Simulation summary

r²SCAN predicts that V4SiC3 in P63/mmc, No. 194 has a d_NN(V–C) of 2.00 Å and a d_NN(V–Si) of 2.57 Å.